First-principles data

## Cr3CoTe4Br4 in P1
rVV10 results
ΔE_f: -0.49 eV per atom

## La5TlSe3S in Cm
r²SCAN results
ΔE_f: -1.95 eV per atom

## Cu2HgSnSe3S in Cm
HSE results
ΔE_f: -0.39 eV per atom

## tetragonal BaAu2SnSb in I-4m2
DFT-LDA results
remark: doubtful: it includes the strain energy of another functional's geometry
ΔE_f: -0.55 eV per atom

## cubic Zr3Au2Al in Fd-3m
r2SCAN+D3(BJ) results
ΔE_f: -0.53 eV per atom

## orthorhombic SrScAgTe3 in Cmcm
HSE results
ΔE_f: -1.28 eV per atom

## orthorhombic SrMg2O3 in Immm
r2SCAN+D3(BJ)-ATM results
ΔE_f: -2.96 eV per atom

## monoclinic Sn5Ge4Si7 in Pm
r²SCAN results
ΔE_f: 0.16 eV per atom

## LaPdAgSn2 in P4/nmm
r²SCAN results
ΔE_f: -0.70 eV per atom

## tetragonal Fe6Co3Pt2Ni in P4mm
SevenNet-0 (machine-learned potential) results
ΔE_f: -0.11 eV per atom

## NiPtBi2 in P-3m1
N12 results
remark: doubtful: it includes the strain energy of another functional's geometry
ΔE_f: -0.20 eV per atom

## tetragonal SrMgPdGe2 in I-4m2
HSE results
remark: doubtful: it includes the strain energy of another functional's geometry
ΔE_f: -0.65 eV per atom

## monoclinic Y2Pt2In3 in C2/m
HSE results
remark: doubtful: it includes the strain energy of another functional's geometry
ΔE_f: -0.95 eV per atom

## orthorhombic Cd3HgSeS3 in Amm2
r²SCAN results
ΔE_f: -0.64 eV per atom

## tetragonal SrHfPt in P4/nmm
HSE results
remark: doubtful: it includes the strain energy of another functional's geometry
ΔE_f: -0.78 eV per atom

## Ga3BP4 in Amm2
PET-MAD-S 1.6 (machine-learned potential) results
ΔE_f: -0.26 eV per atom